Computed values

- polar orthorhombic (Pca21) HfO2 with Lu on 6.25% of the cation sites and compensating vacancies on 1.56% of the O sites, (111) film at -2% biaxial strain, one quasi-random Hf30Lu2O63 cell: r2SCAN+rVV10 ρ 10.674 g/cm3, effective infrared-active mode frequency 321 cm⁻¹
- tetragonal (P42/nmc) ZrO2 with Ge on 6.25% of the cation sites and Ti on 6.25% of the cation sites, stress-free, one quasi-random Zr28Ge2Ti2O64 cell: r2SCAN+rVV10 ρ 5.939 g/cm3, effective infrared-active mode frequency 224 cm⁻¹